Calculated properties

We ran ωB97M-V/C-PCM//B3LYP-D4 on the hydrolytic cleavage of the Si–F bond in Si(OH)$_{2}$F-F in liquid water (neat H₂O, associative path, 3 added explicit H₂O) (remark: this method missed its lab check; the change with temperature is unreliable) and found that its log10 of the reaction rate per bond in 1/s from the Eyring equation for pure water at 80 °C is 3.2 and its log10 of the reaction rate per bond in 1/s from the Eyring equation for pure water at 160 °C is 3.4.
When the H$_{2}$SO$_{4}$-induced splitting of the Si–N bond in a water-solvated silicon nitride cluster (Si(NH$_{2}$)$_{3}$-NHSiH$_{3}$) (with 3 extra water molecules treated explicitly, 1 mol L⁻¹ preassembled etchant, via an associative pathway) is calculated with ωB97M-V/C-PCM//B3LYP-D4 (remark: this method missed its lab check; the change with temperature is unreliable; probably overstates the barrier, as another protonated group would leave first; ωB97M-V's Si-N barriers are far below those from measured etch rates), the common logarithm of the transition-state theory (TST) rate per bond per second with 1 molar pre-associated etchant at 80 °C is 3.7 and the common logarithm of the transition-state theory (TST) rate per bond per second with 1 molar pre-associated etchant at 160 °C is 5.2.
We ran PBE0-D3(BJ)/SMD//B3LYP-D4 on the aqueous cleavage of the Si-O bond of Si(OH)2-O in the ring Si(OH)2O(SiH2O) (a cluster model of strained SiO2) by OH⁻ (3 further explicit waters, etchant at 1 mol/L, associative path) (remark: this method missed its lab check; the change with temperature is unreliable) and found that its per-bond log10 TST rate (rate in s⁻¹) for 1 M etchant at T = 80 °C is 6.2.
We ran ωB97M-V/C-PCM//B3LYP-D4 on the Si-N cleavage reaction in silicon nitride wet etching by aqueous H$_{2}$PO$_{4}$⁻ (model cluster SiF$_{3}$-N(SiH$_{3}$)$_{2}$) (1 M etchant, 3 more waters treated explicitly, associative channel) (remark: this method missed its lab check; the change with temperature is unreliable; another path, with a much lower barrier, may be taken instead; ωB97M-V's Si-N barriers are far below those from measured etch rates) and found that its per-bond log10 TST rate (rate in s⁻¹) for 1 M etchant at T = 80 °C is 5.0 and its per-bond log10 TST rate (rate in s⁻¹) for 1 M etchant at T = 160 °C is 4.5.
We ran r2SCAN-D4/SMD//B3LYP-D4 on aqueous-phase Si–Cl scission of SiH$_{3}$-Cl by HF (1 M etchant, 3 more waters treated explicitly, associative channel) (remark: this method missed its lab check; the change with temperature is unreliable; rough, as its top isn't a saddle) and found that its per-bond log10 TST rate (rate in s⁻¹) for 1 M etchant at T = 80 °C is 6.0.
We ran r2SCAN-D4/SMD//B3LYP-D4 on the aqueous oxidation of the Si-Ge bond of Si(SiH3)2(OH)-GeH3 (a cluster model of SiGe) by peracetic acid (3 further explicit waters, etchant at 1 mol/L, multistep oxidation) (remark: this method missed its lab check; the change with temperature is unreliable; ωB97M-V's barriers for Ge and SiGe are far above those from measured etch rates) and found that its per-bond log10 TST rate (rate in s⁻¹) for 1 M etchant at T = 80 °C is 1.2.
When the aqueous cleavage of the B-O bond of B(OH)2-OB(OH)2 (a cluster model of B2O3) by water (helped by H3PO4) (3 further explicit waters, etchant at 1 mol/L, associative path) is calculated with ωB97M-V/C-PCM//B3LYP-D4 (remark: this method missed its lab check; the change with temperature is unreliable), the per-bond log10 TST rate (rate in s⁻¹) for 1 M etchant at T = 80 °C is 5.1 and the per-bond log10 TST rate (rate in s⁻¹) for 1 M etchant at T = 160 °C is 4.8.
We ran LC-ωPBE-D3(BJ)/SMD//B3LYP-D4 on aqueous Si-Si hydrolysis in SiGe modeled as the Si(GeH$_{3}$)$_{2}$(OH)-SiH$_{3}$ cluster (direct reaction in pure water with 3 more waters included explicitly, no intermediate adduct) (remark: this method missed its lab check; the change with temperature is unreliable) and found that its log10 of the reaction rate per bond in 1/s from the Eyring equation for pure water at 80 °C is -6.1 and its log10 of the reaction rate per bond in 1/s from the Eyring equation for pure water at 160 °C is -4.0.
When Si–Ge bond cleavage in SiH(GeH$_{3}$)F-GeH$_{3}$ (a cluster model of SiGe) by HF in aqueous solution (1 M etchant, 3 more waters treated explicitly, associative channel) is calculated with PBE0-D3(BJ)/SMD//B3LYP-D4 (remark: this method missed its lab check; the change with temperature is unreliable; ωB97M-V's barriers for Ge and SiGe are far above those from measured etch rates), the per-bond log10 TST rate (rate in s⁻¹) for 1 M etchant at T = 80 °C is -1.5.
We ran PBE0-D3(BJ)/SMD//B3LYP-D4 on Zr–O bond cleavage in ZrF$_{3}$-OZr(OH)$_{3}$ (a cluster model of ZrO$_{2}$) by HCl in aqueous solution (with 3 extra waters treated explicitly, 1 mol L⁻¹ preassembled etchant, metal first coordinates the incoming group) (remark: this method missed its lab check; the change with temperature is unreliable; the metal has fewer neighbors than in many solids, so may react far more easily than its film; the metal may hold too few waters; ωB97M-V's barriers on metals are below measured ones; forms with a further bridge, which can be much lower, were left out) and found that its common logarithm of the transition-state theory (TST) rate per bond per second with 1 molar pre-associated etchant at 80 °C is 4.7.
We ran PBE0-D3(BJ)/SMD//B3LYP-D4 on aqueous Si-O scission with F⁻ as the etching species (SiF$_{3}$-OSi(OH)$_{2}$F cluster for SiO$_{2}$) (1 M etchant, 3 more waters treated explicitly, associative channel) (remark: this method missed its lab check; the change with temperature is unreliable) and found that its per-bond log10 TST rate (rate in s⁻¹) for 1 M etchant at T = 80 °C is 5.3.
We ran PBE0-D3(BJ)/SMD//B3LYP-D4 on the Si-N cleavage reaction in silicon nitride wet etching by aqueous OH⁻ (model cluster Si(NH$_{2}$)$_{2}$F-N(SiH$_{3}$)$_{2}$) (1 M etchant, 3 more waters treated explicitly, associative channel) (remark: this method missed its lab check; the change with temperature is unreliable; probably overstates the barrier, as another protonated group would leave first; ωB97M-V's Si-N barriers are far below those from measured etch rates) and found that its per-bond log10 TST rate (rate in s⁻¹) for 1 M etchant at T = 80 °C is 3.1.
We ran PBE0-D3(BJ)/SMD//B3LYP-D4 on H$_{3}$O⁺-assisted hydrolysis of Si(NH$_{2}$)$_{3}$–N(CH$_{3}$)$_{2}$ (a cluster mimicking SiCN) at the Si–N bond in water (1 M etchant, 3 more waters treated explicitly, associative channel) (remark: this method missed its lab check; the change with temperature is unreliable; probably overstates the barrier, as another protonated group would leave first; ωB97M-V's Si-N barriers are far below those from measured etch rates) and found that its per-bond log10 TST rate (rate in s⁻¹) for 1 M etchant at T = 80 °C is 7.8 and its per-bond log10 TST rate (rate in s⁻¹) for 1 M etchant at T = 160 °C is 8.5.
When the aqueous cleavage of the Ge-Si bond of GeH(SiH3)2-SiH3 (a cluster model of SiGe) by F⁻ (3 further explicit waters, etchant at 1 mol/L, direct path with no adduct) is calculated with ωB97M-V/C-PCM//B3LYP-D4 (remark: this method missed its lab check; the change with temperature is unreliable; ωB97M-V's barriers for Ge and SiGe are far above those from measured etch rates), the per-bond log10 TST rate (rate in s⁻¹) for 1 M etchant at T = 80 °C is -14.5.
We ran r2SCAN-D4/SMD//B3LYP-D4 on the aqueous cleavage of the Si-N bond of Si(OH)3-NHCH3 (a cluster model of SiCN) by water (3 further explicit waters, in pure water, associative path) (remark: this method missed its lab check; the change with temperature is unreliable; ωB97M-V's Si-N barriers are far below those from measured etch rates) and found that its log10 of the reaction rate per bond in 1/s from the Eyring equation for pure water at 80 °C is 6.5 and its log10 of the reaction rate per bond in 1/s from the Eyring equation for pure water at 160 °C is 5.8.
We ran PBE0-D3(BJ)/SMD//B3LYP-D4 on the aqueous cleavage of the Si-N bond of Si(NH2)3-NH2 (a cluster model of silicon nitride) by acetic acid (1 M etchant, 3 more waters treated explicitly, associative channel) (remark: this method missed its lab check; the change with temperature is unreliable; ωB97M-V's Si-N barriers are far below those from measured etch rates) and found that its per-bond log10 TST rate (rate in s⁻¹) for 1 M etchant at T = 80 °C is 8.8.